Calculated properties

CeTaC2 (Fd-3m) | DFT-r2SCAN | D_calc: 10.42 g/cm3 | signed distance to the hull of all other phases (positive above): 51 meV per atom | atomisation energy per atom: 7.29 eV atom⁻¹ | density of states at the Fermi level: 0.45 per eV per atom